* SiO2/Si(110) stack, interstitial H (charge -1; 0.1 Å into the Si from the interface; nearest its centre are H at 0.0 Å, Si at 1.5 Å and O at 2.3 Å) in a stack: PBEsol on HSE06 geometries (remark: atoms' shifts narrowly missed their lab check; one small model of the interface) defect-induced initial-state Si 2p binding-energy shift for one atom 3.1 Å from the defect center (higher-valued of 2 site types at that distance) -0.28 eV, defect-induced O 1s core-level binding-energy shift without final-state effects, for an individual atom 3.2 Å from the defect centre -0.24 eV, defect-induced O 1s core-level binding-energy shift without final-state effects, for an individual atom 3.4 Å from the defect centre -0.35 eV, defect-induced Si 2p core-level binding-energy shift without final-state effects, for an individual atom 3.4 Å from the defect centre -0.71 eV, defect-induced O 1s core-level binding-energy shift without final-state effects, for an individual atom 3.5 Å from the defect centre -0.33 eV, defect-induced Si 2p core-level binding-energy shift without final-state effects, for an individual atom 3.5 Å from the defect centre -0.37 eV